Crystal  Space group  Theory  Volume [Å3/atom]
RhPt3  Fmmm  HSE06  14.7